Within PET-OMat-S (machine-learned potential), TiSi<sub>5</sub>C<sub>6</sub> [P3m1, no. 156] is found to have a G<sub>VRH</sub> of 119.6 GPa, an aggregate Young's modulus Y (VRH) of 297.8 GPa, a second-order elastic constant C<sub>11</sub> of 420.8 GPa, a second-order elastic constant C<sub>12</sub> of 99.44 GPa, a second-order elastic constant C<sub>13</sub> of 62.41 GPa and a second-order elastic constant C<sub>33</sub> of 463.1 GPa.
Co<sub>3</sub>Al<sub>2</sub>Ge<sub>2</sub> [Immm, no. 71] (under biaxial strain of +0.5% in the (100) plane) was studied in r²SCAN, where its V/N equals 12.8 Å^3/atom.
InAl<sub>3</sub>P<sub>2</sub>Sb<sub>2</sub> [Cmm2, no. 35] was studied in PET-MAD-S 1.6 (machine-learned potential) (remark: without LO-TO splitting), where its top zone-centre optical mode equals 371 cm^-1.
Within GGA-PBEsol, TiSiC<sub>2</sub> [P6<sub>3</sub>mc, no. 186] is found to have a Debye temperature from elastic constants of 679.3 K.
Within GGA-PBEsol, B2 IrAl (under biaxial strain of +1.5% in the (110) plane) is found to have a calculated electronic band gap of 0.00 eV.
Ba<sub>3</sub>Mg<sub>2</sub>Cu<sub>2</sub>As<sub>4</sub> [P-3m1, no. 164] was studied in PET-OMat-S+D3(BJ) (machine-learned potential), where its G<sub>VRH</sub> equals 35.83 GPa, its aggregate Young's modulus Y (VRH) equals 87.57 GPa, its second-order elastic constant C<sub>11</sub> equals 102.4 GPa, its second-order elastic constant C<sub>12</sub> equals 31.73 GPa, its second-order elastic constant C<sub>13</sub> equals 27.76 GPa and its second-order elastic constant C<sub>33</sub> equals 93.60 GPa.
ZrSi<sub>2</sub>C<sub>3</sub> [Imm2, no. 44] was studied in r²SCAN-L, where its ΔH<sub>f</sub> equals -0.13 eV atom⁻¹.
Nb<sub>2</sub>Re<sub>3</sub> [C2/m, no. 12] was studied in GGA-PBEsol, where its calculated electronic band gap equals 0.00 eV.
Within PET-OMAD-S (machine-learned potential), PdNiGe [P4/nmm, no. 129] (under biaxial strain of +0.75% in the (110) plane) (remark: without LO-TO splitting) is found to have a top zone-centre optical mode of 293 cm^-1.
Within HSE, CsRb<sub>3</sub>Na<sub>2</sub>P<sub>2</sub> [P3m1, no. 156] is found to have a ΔH<sub>f</sub> of -0.25 eV atom⁻¹.
Within r²SCAN+D3(BJ), Zr3Al [Pmmn] (remark: doubtful: the average over energy may be far from the value at the Fermi level itself, and can even change the other way) is found to have a density of states within about 0.2 eV of the Fermi energy of 0.808 states/eV per atom.
CaSb2SnO6 [R3] was studied in GGA-PBEsol, where its ΔH<sub>f</sub> equals -1.76 eV atom⁻¹.